First-principles data

Sr3Cu3(PO4)4 (P21/c) by hybrid DFT (HSE06) => sizes of the largest moments within atomic spheres (Cu) 0.78 μB
Pa2O2Cl5 (Cmmm) by hybrid DFT (HSE06) => sizes of the largest moments within atomic spheres (Pa) 0.72 μB
Cu2Al6O17B4 (No. 8) by hybrid DFT (HSE06) => sizes of the largest moments within atomic spheres (Cu) 0.76 μB, sizes of the largest moments within atomic spheres (O) 0.13 μB
MnIrO4 (P21/c) by hybrid DFT (HSE06) => sizes of the largest moments within atomic spheres (Mn) 2.63 μB, sizes of the largest moments within atomic spheres (Ir) 0.41 μB